First-principles data

HSE06 predicts that PbBr$_{3}$ (space group Fm$\bar{3}$m, No. 225) has a volume per atom of 46 Å3/atom.
PBEsol gives Rh$_{2}$Pt (space group P6$_{3}$/mcm, No. 193) a volume per atom of 14 Å3/atom.
r2SCAN gives LaBe$_{2}$P$_{2}$ (space group I4/mmm, No. 139) a volume per atom of 16 Å3/atom.
r2SCAN gives RbMn$_{2}$I$_{3}$Br$_{2}$ (space group C2, No. 5) a volume per atom of 41 Å3/atom.
r2SCAN+rVV10 gives AgYCl$_{6}$ (space group C2, No. 5) a volume per atom of 28 Å3/atom.
r2SCAN gives ZrSiSb (space group Cmcm, No. 63) a volume per atom of 21 Å3/atom.
r2SCAN+rVV10 gives AlGeTe (space group R$\bar{3}$m, No. 166) a volume per atom of 28 Å3/atom.
r2SCAN predicts that NaLi$_{2}$Cl$_{3}$ (space group Pnnm, No. 58) has a volume per atom of 22 Å3/atom.